At the r²SCAN+rVV10 level, InTe2 (C2/m, monoclinic) shows a net spin moment of 0.0 Bohr magnetons per atom.
At the r²SCAN level, the (109) surface of Ta4W2Mo3 (I4/mmm) shows a WF of 4.7 eV.